First-principles data

According to RPBE//r2SCAN+rVV10, the reaction 1/2 N2(g) → N(surface) on bare Ag(111) following nitrogen adsorption, 4.6 × 10¹⁴ cm⁻² N added (surface area of 0.86 nm² per cell) (remark: r2SCAN+rVV10 missed its lab check; a rebuilt layer, which a real surface needn't reach) has a coverage-averaged reaction energy, 0 → this coverage of 3.14 eV and a ΔE_r averaged over the coverage interval starting at 3.5 nm⁻² and ending at this coverage of 2.91 eV.

At the r2SCAN+rVV10 level, the reaction OH(surface) + HF(g) → F(surface) + H2O(g) on Ge(100)-(2×1) slab, one OH plus one H per dimer, every OH on the same row side, after F substitution of 2.3 OH per square nanometre (surface area of 1.28 nm² per cell) (remark: this method missed its lab check on metals) shows a coverage-averaged reaction energy, 0 → this coverage of -0.28 eV and a ΔE_r averaged over the coverage interval starting at 1.6 nm⁻² and ending at this coverage of -0.28 eV.

According to rev-vdW-DF2//r2SCAN+rVV10, the reaction HF(g) → F(surface) + 1/2 H2(g) on bare Au(100) following fluorine adsorption, 5.9 × 10¹⁴ cm⁻² F added (surface area of 1.34 nm² per cell) (remark: r2SCAN+rVV10 missed its lab check) has a coverage-averaged reaction energy, 0 → this coverage of 0.84 eV.

At the r2SCAN+rVV10 level, the reaction NH3(g) → N(surface) + 3/2 H2(g) on bare Rh(111) following nitrogen adsorption, 12.1 × 10¹⁴ cm⁻² N added (surface area of 0.75 nm² per cell) (remark: this method missed its lab check; a rebuilt layer, which a real surface needn't reach; r2SCAN+rVV10's magnetism here may be an artefact) shows a coverage-averaged reaction energy, 0 → this coverage of 1.23 eV.

At the RPBE//r2SCAN+rVV10 level, the reaction Br(g) → Br(surface) on Br-covered Si(111) at 10.4 Br atoms/nm², starting from the clean (2×2) reconstruction with adatoms and rest atoms (surface area of 1.53 nm² per cell) (remark: r2SCAN+rVV10 missed its lab check on metals; a rebuilt layer, which a real surface needn't reach) shows a coverage-averaged reaction energy, 0 → this coverage of -2.59 eV.

According to RPBE//r2SCAN+rVV10, the reaction H(surface) + 1/2 Cl2(g) → Cl(surface) + 1/2 H2(g) on Cl-substituted H/4H-SiC(0001) (one H atop each outermost Si, 1.0 H per nm² replaced) (surface area of 0.98 nm² per cell) (remark: r2SCAN+rVV10 missed its lab check on metals; on the hexagonally stacked one of this polytype's two terraces) has a coverage-averaged reaction energy, 0 → this coverage of -1.53 eV.

According to r2SCAN+rVV10, the reaction 1/2 H2(g) → H(surface) on initially bare Ru(10-10), after adsorbing 1.1 H per nm² (0.92 nm² cell) (remark: this method missed its lab check; r2SCAN+rVV10's magnetism here may be an artefact) has a coverage-averaged reaction energy, 0 → this coverage of -0.63 eV.

According to r2SCAN+rVV10, the reaction O(surface) + 2 HCl(g) → 2 Cl(surface) + H2O(g) on TiO2-terminated tetragonal SrTiO3 (001), bare before modification, with 7.4 O/nm² substituted by 2 Cl each (surface area of 1.21 nm² per cell) (remark: not checked against measurements; a rebuilt layer, which a real surface needn't reach) has a coverage-averaged reaction energy, 0 → this coverage of -1.18 eV and a ΔE_r averaged over the coverage interval starting at 5.0 nm⁻² and ending at this coverage of -0.45 eV.

According to rev-vdW-DF2//r2SCAN+rVV10, the reaction NH2(surface) + 1/2 Cl2(g) → Cl(surface) + 1/2 N2(g) + H2(g) on GaN(10-10) terminated by one NH2 per top Ga and one H per top N, after NH2→Cl substitution of 2.0 per nm² (surface area of 0.99 nm² per cell) (remark: not checked against measurements) has a coverage-averaged reaction energy, 0 → this coverage of -1.12 eV.

At the r2SCAN+rVV10 level, the reaction 1/2 Cl2(g) → Cl(surface) on bare Pd(100) following chlorine adsorption, 13.2 × 10¹⁴ cm⁻² Cl added (surface area of 1.21 nm² per cell) (remark: this method missed its lab check; a rebuilt layer, which a real surface needn't reach; its electronic state is in doubt; r2SCAN+rVV10's magnetism here may be an artefact) shows a coverage-averaged reaction energy, 0 → this coverage of -1.48 eV and a ΔE_r averaged over the coverage interval starting at 9.9 nm⁻² and ending at this coverage of -0.89 eV.

According to rev-vdW-DF2//r2SCAN+rVV10, the reaction 1/2 H2(g) → H(surface) on rearranged form of bare β-Ga2O3(010), after adsorbing 20.4 H per nm² (1.37 nm² cell) (remark: not checked against measurements; a rebuilt layer, which a real surface needn't reach) has a ΔE_r averaged over the coverage interval starting at 14.6 nm⁻² and ending at this coverage of 0.18 eV.

According to HSE06//r2SCAN+rVV10, the reaction HCl(g) → HCl(surface, split or whole) on amorphous HfO2 with 7.5 HCl nm⁻² adsorbed on the clean surface (surface area of 1.20 nm² per cell) (remark: not checked against measurements; a rebuilt layer, which a real surface needn't reach; one patch of a glass that a learned potential made) has a ΔE_r averaged over the coverage interval starting at 5.0 nm⁻² and ending at this coverage of -0.65 eV.

According to r2SCAN+rVV10, the reaction Cl(g) → Cl(surface) on bare GaAs(110) following chlorine adsorption, 13.3 × 10¹⁴ cm⁻² Cl added (surface area of 1.35 nm² per cell) (remark: this method missed its lab check on metals; a rebuilt layer, which a real surface needn't reach) has a coverage-averaged reaction energy, 0 → this coverage of -2.97 eV.

At the rev-vdW-DF2//r2SCAN+rVV10 level, the reaction O(surface) + 2 HF(g) → 2 F(surface) + H2O(g) on structurally rearranged, initially clean (001) face of monoclinic ZrO2 with 0.9 oxygen atoms per square nanometer each replaced by 2 F (surface area of 1.07 nm² per cell) (remark: not checked against measurements; a rebuilt layer, which a real surface needn't reach) shows a coverage-averaged reaction energy, 0 → this coverage of -2.82 eV.

According to r2SCAN+rVV10, the reaction O(surface) + Br2(g) → 2 Br(surface) + 1/2 O2(g) on initially clean rutile GeO2(110) with 2.8 O atoms per nm² each replaced by 2 Br atoms (surface area of 1.07 nm² per cell) (remark: not checked against measurements; sensitive to the slab's thickness) has a coverage-averaged reaction energy, 0 → this coverage of 0.34 eV.

At the r2SCAN+rVV10 level, the reaction HF(g) → HF(surface, split or whole) on fluorinated MgO(111) with a bridging-F density of 13.1 nm⁻² and a HF coverage of 1.1 nm⁻² (surface area of 0.92 nm² per cell) (remark: not checked against measurements) shows a coverage-averaged reaction energy, 0 → this coverage of -0.16 eV.

At the rev-vdW-DF2//r2SCAN+rVV10 level, the reaction O(surface) + 2 HCl(g) → 2 Cl(surface) + H2O(g) on initially clean monoclinic WO3(001) with 0.9 O per nm² each replaced by 2 Cl (surface area of 1.08 nm² per cell) (remark: not checked against measurements) shows a coverage-averaged reaction energy, 0 → this coverage of -0.28 eV.

According to r2SCAN+rVV10, the reaction HBr(g) → Br(surface) + 1/2 H2(g) on reconstructed clean C54-TiSi2(001) after adsorption of 15.3 Br per nm² (surface area of 1.57 nm² per cell) (remark: not checked against measurements; a lower structure may exist; a rebuilt layer, which a real surface needn't reach; r2SCAN+rVV10's magnetism here may be an artefact) has a coverage-averaged reaction energy, 0 → this coverage of -1.10 eV.

According to rev-vdW-DF2//r2SCAN+rVV10, the reaction F(g) → F(surface) on initially bare Ir(100), after adsorbing 20.4 F per nm² (1.18 nm² cell) (remark: r2SCAN+rVV10 missed its lab check; a rebuilt layer, which a real surface needn't reach) has a coverage-averaged reaction energy, 0 → this coverage of -3.38 eV.

According to (RPA+rSE)@PBEsol//r2SCAN+rVV10, the reaction 1/2 Br2(g) → Br(surface) on bare InP(110) following bromine adsorption, 5.4 × 10¹⁴ cm⁻² Br added (surface area of 1.47 nm² per cell) (remark: r2SCAN+rVV10 missed its lab check on metals; a rebuilt layer, which a real surface needn't reach) has a coverage-averaged reaction energy, 0 → this coverage of -1.69 eV.

At the RPBE//r2SCAN+rVV10 level, the reaction 1/2 O2(g) → O(surface) on O adsorbed on clean cubic TaN(100), coverage 15.6 nm⁻² (surface area of 0.77 nm² per cell) (remark: not checked against measurements; a rebuilt layer, which a real surface needn't reach; r2SCAN+rVV10's magnetism here may be an artefact; the slab may be too thin; the starting surface has a lower form) shows a coverage-averaged reaction energy, 0 → this coverage of -3.66 eV and a ΔE_r averaged over the coverage interval starting at 10.4 nm⁻² and ending at this coverage of -3.02 eV.

According to RPBE//r2SCAN+rVV10, the reaction H2S(g) → S(surface) + H2(g) on bare W(110) following sulfur adsorption, 7.1 × 10¹⁴ cm⁻² S added (surface area of 0.85 nm² per cell) (remark: r2SCAN+rVV10 missed its lab check) has a coverage-averaged reaction energy, 0 → this coverage of -2.40 eV.

According to rev-vdW-DF2//r2SCAN+rVV10, the reaction N(surface) + 3/2 Br2(g) → 3 Br(surface) + 1/2 N2(g) on initially bare β-Si3N4(10-10), after replacing 3.0 N per nm² by 3 Br each (1.32 nm² cell) (remark: not checked against measurements; a rebuilt layer, which a real surface needn't reach; this coverage is unstable against its neighbours, or a lower structure was missed) has a coverage-averaged reaction energy, 0 → this coverage of -4.09 eV.

At the r2SCAN+rVV10 level, the reaction O(g) → O(surface) on diamond(100)-(2×1), with one H on each dimer atom, after adsorbing 2.0 O per nm² (surface area of 1.01 nm² per cell) (remark: this method missed its lab check on metals; a rebuilt layer, which a real surface needn't reach) shows a coverage-averaged reaction energy, 0 → this coverage of -4.62 eV.

At the HSE06//r2SCAN+rVV10 level, the reaction HCl(g) → HCl(surface, split or whole) on α-quartz SiO2(10-10) with 7.6 vicinal silanols per nm², after adsorbing 6.1 HCl per nm² (1.31 nm² cell) (remark: not checked against measurements) shows a coverage-averaged reaction energy, 0 → this coverage of -0.19 eV and a ΔE_r averaged over the coverage interval starting at 4.6 nm⁻² and ending at this coverage of -0.15 eV.

At the rev-vdW-DF2//r2SCAN+rVV10 level, the reaction N(surface) + 2 H2O(g) → 2 O(surface) + NH3(g) + 1/2 H2(g) on ZrN(100), bare before modification, with each of 9.5 N per nm² replaced by 2 O (surface area of 0.84 nm² per cell) (remark: not checked against measurements; a rebuilt layer, which a real surface needn't reach; the slab may be too thin) shows a coverage-averaged reaction energy, 0 → this coverage of -2.73 eV and a ΔE_r averaged over the coverage interval starting at 7.2 nm⁻² and ending at this coverage of -2.77 eV.

At the RPA@PBEsol//r2SCAN+rVV10 level, the reaction O(surface) + 2 HCl(g) → 2 Cl(surface) + H2O(g) on initially bare α-Al2O3(0001), after replacing 2.9 O per nm² by 2 Cl each (1.37 nm² cell) (remark: not checked against measurements; a rebuilt layer, which a real surface needn't reach) shows a coverage-averaged reaction energy, 0 → this coverage of -1.55 eV.

At the r2SCAN+rVV10 level, the reaction NH3(g) → N(surface) + 3/2 H2(g) on otherwise bare NiSi(010) slab (Pnma, with b the smallest lattice parameter) carrying 10.6 N adatoms per nm² (surface area of 1.13 nm² per cell) (remark: not checked against measurements; a rebuilt layer, which a real surface needn't reach; the starting surface has a lower form) shows a coverage-averaged reaction energy, 0 → this coverage of 0.01 eV.

At the rev-vdW-DF2//r2SCAN+rVV10 level, the reaction HCl(g) → HCl(surface, split or whole) on HCl-adsorbed Cu2O(111) (surface density 4.8 HCl nm⁻², no preadsorbed species) (surface area of 1.24 nm² per cell) (remark: not checked against measurements; a rebuilt layer, which a real surface needn't reach) shows a coverage-averaged reaction energy, 0 → this coverage of -1.64 eV and a ΔE_r averaged over the coverage interval starting at 2.4 nm⁻² and ending at this coverage of -1.44 eV.

At the RPBE//r2SCAN+rVV10 level, the reaction 1/2 I2(g) → I(surface) on bare Nb(110) following iodine adsorption, 1.1 × 10¹⁴ cm⁻² I added (surface area of 0.92 nm² per cell) (remark: r2SCAN+rVV10 missed its lab check) shows a coverage-averaged reaction energy, 0 → this coverage of -2.44 eV.

According to RPBE//r2SCAN+rVV10, the reaction H(g) → H(surface) on bare Co(0001) following hydrogen adsorption, 14.3 × 10¹⁴ cm⁻² H added (surface area of 0.63 nm² per cell) (remark: r2SCAN+rVV10 missed its lab check) has a coverage-averaged reaction energy, 0 → this coverage of -2.62 eV.

At the rev-vdW-DF2//r2SCAN+rVV10 level, the reaction N(surface) + 3 HF(g) → 3 F(surface) + NH3(g) on NbN(100), bare before modification, with each of 2.6 N per nm² replaced by 3 F (surface area of 0.78 nm² per cell) (remark: not checked against measurements) shows a coverage-averaged reaction energy, 0 → this coverage of -3.14 eV and a ΔE_r averaged over the coverage interval starting at 1.3 nm⁻² and ending at this coverage of -2.81 eV.